Computed values

At the r²SCAN level, A15 Nb3Sn (110) shows a specific surface energy of 2.1 J/m².

According to r²SCAN+rVV10, the (30-1) surface of PrBi3Se6 in P21/m (remark: may be polar) has a specific surface energy of 0.4 J/m².

According to r²SCAN+rVV10, the (103) surface of BaCu2O2 in I41/amd has a specific surface energy of 0.9 J/m².

According to r²SCAN+rVV10, the (010) surface of Pd5Te2 in C2/m has a specific surface energy of 1.0 J/m².

According to r²SCAN, Ba3NiO4 (10-14) in R-3c, rhombohedral has a specific surface energy of 0.7 J/m².

At the r²SCAN level, AgAsCu2Te4 (123) in I-4, tetragonal shows a specific surface energy of 0.3 J/m².

At the r²SCAN level, CdMg3Se4 (010) in Pmn2_1, orthorhombic shows a specific surface energy of 0.4 J/m².

At the r²SCAN+U level, orthorhombic Gd2O5Ti (010) shows a specific surface energy of 1.1 J/m².

According to r²SCAN, MgPdTb (21-30) in P-62m, hexagonal has a specific surface energy of 1.2 J/m².

At the r²SCAN level, AcRh2Sn2 (100) in P4/nmm, tetragonal shows a specific surface energy of 1.1 J/m².

According to r²SCAN, Al3FeMn2 (102) in P4/mmm, tetragonal has a specific surface energy of 1.7 J/m².

According to r²SCAN, the (001) surface of Zr3Te in I-4 has a specific surface energy of 1.3 J/m².